Computed values

[r²SCAN] wurtzite gallium mononitride, nearest-neighbor B_Ga–B_Ga pair, charge +1, C1 symmetry, local vibrational mode: the 5th highest of 13 found about its light atoms (remark: further local modes may be missing; may lie within the host's longitudinal optical band): harmonic vibrational frequency = 762 cm⁻¹, vibrational frequency in the harmonic approximation with boron-10 substituted for both of the defect's boron-11 atoms = 779 cm⁻¹
[GGA-PBEsol] pristine Ru(0001), band of the umbrella of CH3 bonded to C (2 modes per cell) at the reacting site before the step ZnEt* → Zn* + Et* (earlier: ZnEt2 dissociates at its bond to Et), 1.0 nm² surface cell (remark: such values missed their lab check in r2SCAN+rVV10): ω_harm (intensity-weighted mean) = 1334 cm⁻¹
[rev-vdW-DF2] (0001)-oriented β-Si3N4 with 6.0 NH2 and 6.0 NH surface species per nm², band of the umbrella of CH3 bonded to C (2 modes per cell) at the reacting site after the step Ru(dmbd)(CO)3 → Ru(dmbd)(CO)2* + CO (dmbd = 2,3-dimethylbutadiene), 1.5 nm² surface cell (remark: such values missed their lab check in r2SCAN+rVV10; the product may have lower forms): ω_harm (intensity-weighted mean) = 1356 cm⁻¹
[rev-vdW-DF2] α-cristobalite SiO2(101) with a single-silanol density of 4.9 nm⁻², band of the antisymmetric Mo-Cl stretch of Cl bonded to Mo (the higher in wavenumber of 2 such; one mode per cell) at the reacting site before the step O-MoCl4* + AlMe3 → O-MoMeCl3* + AlMe2Cl (earlier: MoCl5 binds at O-H and loses Cl as HCl), 1.6 nm² surface cell (remark: such values missed their lab check in r2SCAN+rVV10): harmonic frequency = 423 cm⁻¹
[r²SCAN+rVV10] hydroxylated α-Al2O3(0001), with 15.3 bridging OH per nm², band of the Mo-O stretch of O bonded to two Al and Mo (mixed with the Al-O stretch of OH bonded to two Al; Al-O stretch of O bonded to two Al and Mo; one mode per cell) at the reacting site after the step O-H* + MoOCl4 → O-MoOCl3* + HCl, 1.4 nm² cell (remark: such values missed their lab check in r2SCAN+rVV10; the product may have lower forms; less sure, as it couples to atoms that were held): harmonic frequency = 746 cm⁻¹
[GGA-PBEsol] clean germanium (100) surface with p(2×2) dimer buckling, band of the wag of CH2 bonded to C and N (mixed with the umbrella of CH3 bonded to C; 4 modes per cell) at the reacting site after the step Hf(NEtMe)4 → Hf(NEtMe)3* + NEtMe*, 1.3 nm² surface cell (remark: another conformer than in r2SCAN+rVV10; the product may have lower forms): ω_harm (intensity-weighted mean) = 1315 cm⁻¹
[GGA-PBEsol] pristine Ir(111), band of the skeletal bend at N bonded to two C and two Ir (mixed with the antisymmetric Ir-N stretch of N bonded to two C and two Ir; skeletal bend at Ir bonded to 9 Ir and N; the 2nd highest in wavenumber of 3 such; one mode per cell) at the reacting site before the step NMe2* + H* → HNMe2 (earlier: HNMe2 dissociates at a bond to H), 1.0 nm² surface cell (remark: such values missed their lab check in r2SCAN+rVV10): harmonic frequency = 436 cm⁻¹
[rev-vdW-DF2] pristine Mo(110), band of the umbrella of CH3 bonded to N (one mode per cell) at the reacting site after the step NMe2* → MeN=CH2* + H* (earlier: NMe2 is adsorbed alone), 1.1 nm² surface cell (remark: such values missed their lab check in r2SCAN+rVV10; the product may have lower forms): harmonic frequency = 1379 cm⁻¹
[HSE] 2H-tungsten(IV) selenide, nearest-neighbor N_Se–Va_Se pair, 2H polytype, at the measured lattice, charge 0, C1 but nearly C3v symmetry, local vibrational mode: the highest of 3, mainly a stretch of W-N: harmonic vibrational frequency = 707 cm⁻¹
[r²SCAN] zinc-blende indium monophosphide (space group F-43m, No. 216), nearest-neighbor Be_In–Mg_In pair, charge 0, Cs symmetry, local vibrational mode: the 5th highest of 11 found about its light atoms, mostly of atoms other than the defect's Be and Mg (remark: the defect has a further local mode, which wasn't calculated; further local modes may be missing): harmonic vibrational frequency = 367 cm⁻¹
[rev-vdW-DF2] pristine Si(001)(2×1), band of the Si-Ge stretch of GeH2 bonded to C and Si (mixed with the motion of the slab's own bonds; rock of GeH2 bonded to C and Si; one mode per cell) at the reacting site after the step GeH3CH3(g) → GeH2CH3* + H* (at the two atoms of one dimer (bare Si and bare Si)), 2.4 nm² surface cell (remark: the product may have lower forms; less sure, as it couples to atoms that were held): harmonic frequency = 389 cm⁻¹
[GGA-PBEsol] pristine Ta(110), band of the bend of CH bonded to two C and two Ta (mixed with the C-C stretch of CH bonded to two C and Ta; the 5th highest in wavenumber of 9 such; 2 modes per cell) at the reacting site after the step RuCp2 → Ru(C5H5)* + C5H5*, 1.2 nm² surface cell (remark: such values missed their lab check in r2SCAN+rVV10; the product may have lower forms): ω_harm (intensity-weighted mean) = 941 cm⁻¹
[r²SCAN+rVV10] a-InGaZnO4 surface at a coverage of 6.9 OH/nm², band of the Hf-O stretch of OH bonded to Ga and Hf (one mode per cell) at the reacting site after the step O-HfCl3* + H2O → O-HfCl2(OH)* + HCl (earlier: HfCl4 binds at O-H and loses Cl as HCl), 1.2 nm² surface cell (remark: such values missed their lab check in r2SCAN+rVV10; one small patch, and a learned potential made the glass; other bonds also changed, which the equation doesn't show; the product may have lower forms): harmonic frequency = 524 cm⁻¹, harmonic vibrational frequency upon H-to-D isotopic substitution = 501 cm⁻¹